DFT results

Formula & Symmetry & Functional & Cell volume per atom [Å3/atom] \\
\hline
PtSe2Br6 & P-1 & HSE06+D3(BJ) & 30.0 \\
tetragonal Ga$_2$NbTa$_2$ & P4/mbm & PET-OMAD-S (machine-learned potential) & 16.3 \\